Q: What does LC-ωPBE-D3(BJ)/SMD//B3LYP-D4 give for the aqueous cleavage of the Si-N bond of Si(NH2)2(OH)-NH2 (a cluster model of silicon nitride) by H3PO4 with H3O⁺ (3 further explicit waters, etchant at 1 mol/L, its parts already together, associative path) (remark: this method missed its lab check; the change with temperature is unreliable; ωB97M-V's Si-N barriers are far below those from measured etch rates)?
A: The log10(k_Eyring/s⁻¹) per bond at 80 °C with 1 mol/L pre-associated etchant is 6.0 and the log10(k_Eyring/s⁻¹) per bond at 160 °C with 1 mol/L pre-associated etchant is 7.5.

Q: What does ωB97M-V/C-PCM//B3LYP-D4 give for reaction of In(OH)2(H2O)-OZn(OH)(H2O)2 with H3PO4 in water breaking the In-O bond (cluster model of an In, Ga, Zn or Sn oxide such as IGZO or ITO) (3 additional explicit water molecules, 1 M etchant, pathway in which the metal first binds the incoming group) (remark: this method missed its lab check; the change with temperature is unreliable; the metal has fewer neighbors than in many solids, so may react far more easily than its film; the metal may hold too few waters; ωB97M-V's barriers on metals are below measured ones; forms with a further bridge, which can be much lower, were left out)?
A: The decadic logarithm of the Eyring–Polanyi rate per bond in s⁻¹ at 80 °C with etchant at 1 mol dm⁻³ is 6.0 and the decadic logarithm of the Eyring–Polanyi rate per bond in s⁻¹ at 160 °C with etchant at 1 mol dm⁻³ is 7.0.

Task: estimate the PBE0-D3(BJ)/SMD//B3LYP-D4 result for scission of the Ge-F bond of Ge(OH)3-F by HF with H3O⁺ in water (3 extra explicit H2O, [preassociated etchant] = 1 M, associative mechanism) (remark: this method missed its lab check; the change with temperature is unreliable).
Answer: log10(k_Eyring/s⁻¹) per bond at 80 °C with 1 mol/L pre-associated etchant 5.9

Task: estimate the PBE0-D3(BJ)/SMD//B3LYP-D4 result for the aqueous cleavage of the Ga-O bond of Ga(OH)2(H2O)-OZn(OH)(H2O)2 (a cluster model of an oxide of In, Ga, Zn or Sn, such as IGZO or ITO) by H2O2 (keeping its O-O bond) (3 additional explicit water molecules, 1 M etchant, pathway in which the metal first binds the incoming group) (remark: this method missed its lab check; the change with temperature is unreliable; the metal has fewer neighbors than in many solids, so may react far more easily than its film; the metal may hold too few waters; ωB97M-V's barriers on metals are below measured ones; forms with a further bridge, which can be much lower, were left out).
Answer: decadic logarithm of the Eyring–Polanyi rate per bond in s⁻¹ at 80 °C with etchant at 1 mol dm⁻³ 5.3

Task: estimate the ωB97M-V/C-PCM//B3LYP-D4 result for Si-Si oxidation in the Si(SiH3)(OH)2-SiH3 silicon cluster model by H2SO5(aq) (1 mol dm⁻³ preassociated etchant, 3 further water molecules treated explicitly, oxidation in one elementary step) (remark: this method missed its lab check; the change with temperature is unreliable).
Answer: log10(k_Eyring/s⁻¹) per bond at 80 °C with 1 mol/L pre-associated etchant -3.1 and log10(k_Eyring/s⁻¹) per bond at 130 °C with 1 mol/L pre-associated etchant -2.3

Task: estimate the PBE0-D3(BJ)/SMD//B3LYP-D4 result for H3PO4-mediated Si–O bond scission in the SiO2 model cluster SiF3-OSi(OH)3 in water (explicit solvation by 4 further H2O, 1 mol dm⁻³ etchant, by an associative mechanism) (remark: this method missed its lab check; the change with temperature is unreliable; the vibrations don't confirm a saddle).
Answer: decadic logarithm of the Eyring–Polanyi rate per bond in s⁻¹ at 80 °C with etchant at 1 mol dm⁻³ 4.6 and decadic logarithm of the Eyring–Polanyi rate per bond in s⁻¹ at 160 °C with etchant at 1 mol dm⁻³ 3.9

Q: What does PBE0-D3(BJ)/SMD//B3LYP-D4 give for the aqueous reaction Zn(OH)(H2O)2-OSn(OH)3 + HCl (Zn-O scission, cluster model of In, Ga, Zn or Sn oxide, e.g. IGZO, ITO) (via initial addition of the incoming ligand to the metal, 1 M etchant as a preformed complex, 3 added explicit waters) (remark: this method missed its lab check; the change with temperature is unreliable; the metal has fewer neighbors than in many solids, so may react far more easily than its film; the metal may hold too few waters; ωB97M-V's barriers on metals are below measured ones; forms with a further bridge, which can be much lower, were left out)?
A: The log10(k_Eyring/s⁻¹) per bond at 80 °C with 1 mol/L pre-associated etchant is 8.5.

Task: estimate the ωB97M-V/C-PCM//B3LYP-D4 result for Ge–Si bond cleavage in Ge(OH)3-SiH3 (a cluster model of SiGe) by aqueous F⁻ in the presence of NH4⁺ (3 extra explicit H2O, [preassociated etchant] = 1 M, associative mechanism) (remark: this method missed its lab check; the change with temperature is unreliable; ωB97M-V's barriers for Ge and SiGe are far above those from measured etch rates).
Answer: log10(k_Eyring/s⁻¹) per bond at 80 °C with 1 mol/L pre-associated etchant -9.4

Task: estimate the r2SCAN-D4/SMD//B3LYP-D4 result for the aqueous reaction of water with the SiO2 model cluster Si(OH)2F-OSi(OH)3 that breaks the Si–O bond (pure water, 4 explicit water molecules added, via the associative pathway) (remark: this method missed its lab check; the change with temperature is unreliable).
Answer: log10 of the pseudo-first-order Eyring rate constant per bond in s⁻¹ at 80 °C in pure water 4.6 and log10 of the pseudo-first-order Eyring rate constant per bond in s⁻¹ at 160 °C in pure water 4.1

Q: What does r2SCAN-D4/SMD//B3LYP-D4 give for the aqueous reaction in which water splits the Si-O bond of the Al-silicate cluster Si(OH)3-OAl(OH)2(H2O) (pure water, 3 explicit water molecules added, via the associative pathway) (remark: this method missed its lab check; the change with temperature is unreliable; the metal has fewer neighbors than in many solids, so may react far more easily than its film; the metal may hold too few waters; forms with a further bridge, which can be much lower, were left out)?
A: The log10 of the pseudo-first-order Eyring rate constant per bond in s⁻¹ at 80 °C in pure water is 1.9 and the log10 of the pseudo-first-order Eyring rate constant per bond in s⁻¹ at 160 °C in pure water is 4.0.

Task: estimate the r2SCAN-D4/SMD//B3LYP-D4 result for the aqueous reaction of water with the InN model cluster In(OH)2(H2O)-NHIn(OH)2(H2O) that breaks the In–N bond (hydrolysis pathway, in pure water, 3 extra water molecules treated explicitly) (remark: this method missed its lab check; the change with temperature is unreliable; the metal has fewer neighbors than in many solids, so may react far more easily than its film; the metal may hold too few waters; ωB97M-V's barriers on metals are below measured ones; forms with a further bridge, which can be much lower, were left out).
Answer: log10 of the pseudo-first-order Eyring rate constant per bond in s⁻¹ at 80 °C in pure water 5.2 and log10 of the pseudo-first-order Eyring rate constant per bond in s⁻¹ at 160 °C in pure water 6.4

Task: estimate the PBE0-D3(BJ)/SMD//B3LYP-D4 result for the aqueous oxidation of the Ga-As bond of Ga(OH)2(H2O)-AsH2 (a cluster model of GaAs) by HO2⁻ (3 further explicit waters, etchant at 1 mol/L, multistep oxidation) (remark: this method missed its lab check; the change with temperature is unreliable; the metal has fewer neighbors than in many solids, so may react far more easily than its film; the metal may hold too few waters; ωB97M-V's barriers on metals are below measured ones).
Answer: decadic logarithm of the Eyring–Polanyi rate per bond in s⁻¹ at 80 °C with etchant at 1 mol dm⁻³ 0.4

Q: What does LC-ωPBE-D3(BJ)/SMD//B3LYP-D4 give for the aqueous cleavage of the Zr-O bond of Zr(OH)3-OZr(OH)3 (a cluster model of ZrO2) by HF2⁻ (1 further explicit water, etchant at 1 mol/L, a path on which the metal first binds the new group) (remark: this method missed its lab check; the change with temperature is unreliable; the metal has fewer neighbors than in many solids, so may react far more easily than its film; the metal may hold too few waters; with so few waters the barrier may be far off; ωB97M-V's barriers on metals are below measured ones; forms with a further bridge, which can be much lower, were left out)?
A: The decadic logarithm of the Eyring–Polanyi rate per bond in s⁻¹ at 80 °C with etchant at 1 mol dm⁻³ is 4.3.

Q: What does ωB97M-V/C-PCM//B3LYP-D4 give for Nb-N scission by OH⁻ at an oxidized Nb nitride surface (aqueous, cluster model NbO(OH)2-NHNbO(OH)2) (microsolvated by 3 additional H2O, c(etchant) = 1 mol/L, bond hydrolysis) (remark: this method missed its lab check; the change with temperature is unreliable; the metal has fewer neighbors than in many solids, so may react far more easily than its film; the metal may hold too few waters; ωB97M-V's barriers on metals are below measured ones; forms with a further bridge, which can be much lower, were left out)?
A: The decadic logarithm of the Eyring–Polanyi rate per bond in s⁻¹ at 80 °C with etchant at 1 mol dm⁻³ is 9.9.

Task: estimate the r2SCAN-D4/SMD//B3LYP-D4 result for the aqueous cleavage of the Si-N bond of Si(OH)3-NHSiH3 (a cluster model of silicon nitride) by HF (6 further explicit waters, etchant at 1 mol/L, associative path) (remark: this method missed its lab check; the change with temperature is unreliable; ωB97M-V's Si-N barriers are far below those from measured etch rates).
Answer: decadic logarithm of the Eyring–Polanyi rate per bond in s⁻¹ at 80 °C with etchant at 1 mol dm⁻³ 5.1

Task: estimate the DLPNO-CCSD(T)/CBS//B3LYP-D4 plus ωB97M-V/SMD solvation result for NH3-induced Si-Cl cleavage in Si(SiH3)3-Cl (halogen-etched Si cluster model, aqueous) (explicit solvation by 3 further H2O, 1 mol dm⁻³ etchant, by an associative mechanism) (remark: this method missed its lab check; the change with temperature is unreliable; rough, as its top isn't a saddle).
Answer: decadic logarithm of the Eyring–Polanyi rate per bond in s⁻¹ at 80 °C with etchant at 1 mol dm⁻³ 4.0

Q: What does ωB97M-V/C-PCM//B3LYP-D4 give for the aqueous cleavage of the Ge-Ge bond of Ge(OH)-Ge at a corner of a ten-atom cage cut from germanium and capped with H, as on a (111) face (a cluster model of germanium) by water (pure water, 3 explicit water molecules added, via the associative pathway) (remark: this method missed its lab check; the change with temperature is unreliable; ωB97M-V's barriers for Ge and SiGe are far above those from measured etch rates)?
A: The log10 of the pseudo-first-order Eyring rate constant per bond in s⁻¹ at 80 °C in pure water is -10.2 and the log10 of the pseudo-first-order Eyring rate constant per bond in s⁻¹ at 160 °C in pure water is -7.4.

Task: estimate the ωB97M-V/C-PCM//B3LYP-D4 result for the breaking of the Si-N bond by HF2⁻(aq) in SiN_x modeled as the cluster SiF3-N(SiH3)2 (no additional explicit waters, 1 M etchant, associative pathway) (remark: this method missed its lab check; the change with temperature is unreliable; with so few waters the barrier may be far off; ωB97M-V's Si-N barriers are far below those from measured etch rates).
Answer: decadic logarithm of the Eyring–Polanyi rate per bond in s⁻¹ at 80 °C with etchant at 1 mol dm⁻³ 4.6

Task: estimate the PBE0-D3(BJ)/SMD//B3LYP-D4 result for the aqueous cleavage of the Si-O bond of Si(OH)2F-OSiH3 (a cluster model of SiO2) by H3PO4 (no further explicit waters, etchant at 1 mol/L, associative path) (remark: this method missed its lab check; the change with temperature is unreliable).
Answer: decadic logarithm of the Eyring–Polanyi rate per bond in s⁻¹ at 80 °C with etchant at 1 mol dm⁻³ 3.0 and decadic logarithm of the Eyring–Polanyi rate per bond in s⁻¹ at 160 °C with etchant at 1 mol dm⁻³ 3.1

Task: estimate the ωB97M-V/C-PCM//B3LYP-D4 result for acidic In–N hydrolysis (cluster: In(OH)F(H2O)-NHIn(OH)2(H2O), model for: InN, etchant: aq. H3O⁺) (microsolvated by 3 additional H2O, c(etchant) = 1 mol/L, bond hydrolysis) (remark: this method missed its lab check; the change with temperature is unreliable; the metal has fewer neighbors than in many solids, so may react far more easily than its film; the metal may hold too few waters; ωB97M-V's barriers on metals are below measured ones; forms with a further bridge, which can be much lower, were left out).
Answer: decadic logarithm of the Eyring–Polanyi rate per bond in s⁻¹ at 80 °C with etchant at 1 mol dm⁻³ -0.3 and decadic logarithm of the Eyring–Polanyi rate per bond in s⁻¹ at 160 °C with etchant at 1 mol dm⁻³ 1.9

Task: estimate the r2SCAN-D4/SMD//B3LYP-D4 result for the aqueous cleavage of the Ge-O bond of Ge(GeH3)3-OGeH3 (a cluster model of germanium's native oxide) by H2O2 (keeping its O-O bond) (3 further explicit waters, etchant at 1 mol/L, direct path with no adduct) (remark: this method missed its lab check; the change with temperature is unreliable; rough, as its top isn't a saddle).
Answer: decadic logarithm of the Eyring–Polanyi rate per bond in s⁻¹ at 80 °C with etchant at 1 mol dm⁻³ -4.3

Q: What does r2SCAN-D4/SMD//B3LYP-D4 give for the aqueous cleavage of the Hf-O bond of HfF3-OHf(OH)3 (a cluster model of HfO2) by HCl (3 further explicit waters, etchant at 1 mol/L, its parts already together, a path on which the metal first binds the new group) (remark: this method missed its lab check; the change with temperature is unreliable; the metal has fewer neighbors than in many solids, so may react far more easily than its film; the metal may hold too few waters; ωB97M-V's barriers on metals are below measured ones; forms with a further bridge, which can be much lower, were left out)?
A: The log10(k_Eyring/s⁻¹) per bond at 80 °C with 1 mol/L pre-associated etchant is 3.9.

Q: What does ωB97M-V/C-PCM//B3LYP-D4 give for the aqueous cleavage of the Sc-O bond of ScF2(H2O)-OSc(OH)2(H2O) (a cluster model of Sc2O3) by H2O2 (keeping its O-O bond) (3 further explicit waters, etchant at 1 mol/L, a path on which the metal first binds the new group) (remark: this method missed its lab check; the change with temperature is unreliable; the metal has fewer neighbors than in many solids, so may react far more easily than its film; the metal may hold too few waters; ωB97M-V's barriers on metals are below measured ones; forms with a further bridge, which can be much lower, were left out)?
A: The decadic logarithm of the Eyring–Polanyi rate per bond in s⁻¹ at 80 °C with etchant at 1 mol dm⁻³ is 4.4.

Task: estimate the LC-ωPBE-D3(BJ)/SMD//B3LYP-D4 result for the aqueous cleavage of the In-As bond of In(OH)2(H2O)-AsH2 (a cluster model of InAs) by water (3 further explicit waters, in pure water, hydrolysis) (remark: this method missed its lab check; the metal has fewer neighbors than in many solids, so may react far more easily than its film; the metal may hold too few waters; ωB97M-V's barriers on metals are below measured ones).
Answer: log10 of the pseudo-first-order Eyring rate constant per bond in s⁻¹ at 25 °C in pure water -2.2